First-principles data

CrSnO4B (space group No. 62)
functional: r2SCAN
magnetic moment per atom: 0.0 μ_B/atom

ThB (space group No. 63)
functional: r2SCAN
magnetic moment per atom: 0.0 μ_B/atom

Li2Pb2O5 (space group P21/m)
functional: PBE
magnetic moment per atom: 0.0 μ_B/atom

PH3S (space group No. 2)
functional: r2SCAN+D4
magnetic moment per atom: 0.0 μ_B/atom